Calculated properties

r2SCAN+D3(BJ) gives AlB7N8 (space group #8) (P = 1 GPa) a cell length a of 13.90 Å, a unit-cell parameter b of 2.554 Å, a lattice constant c of 8.849 Å, a density ρ of 2.404 g cm⁻³, a mean NN distance of 1.455 Å and a shortest bond length from B to its first coordination sphere of 1.384 Å.

PBE+U predicts that BaMnF6 (barium manganese fluoride) (space group #67) has a total magnetic moment per atom of 0.38 μ_B/atom.

LDA predicts that WMoTe4 (tungsten molybdenum telluride) (space group #187) has an average volume per atom of 24.2 Å³ per atom.

r2SCAN predicts that Li4TlCrO4 (lithium thallium chromium oxide) (space group #42) has a total magnetic moment per atom of 0.30 μ_B/atom.

r2SCAN+rVV10 predicts that Si2CSn (space group #25) has a density of states N(E) averaged over approximately EF ± 0.2 eV of 0.242 states/eV per atom and a mean Fermi velocity ⟨vF⟩ of 8.788 10⁵ m/s.

PET-OMat-S (machine-learned potential) predicts that intermetallic Fe3Co3Ni2 (space group #47) has an average volume per atom of 11.2 Å³ per atom.

PBEsol predicts that NaLi2F3 (sodium lithium fluoride) (space group #71) has a min. optical phonon freq. at Γ (imag. as negative) of -79.16 cm⁻¹ and a mean clamped-ion dielectric constant of 2.007.

r2SCAN gives intermetallic TiVGa5 (space group #26) (+2% isotropic strain within the (010) plane) a cell length a of 2.776 Å, a unit-cell parameter b of 8.903 Å, a lattice constant c of 9.180 Å, a density ρ of 6.549 g cm⁻³, a mean NN distance of 2.674 Å and a shortest bond length from V to its first coordination sphere of 2.657 Å.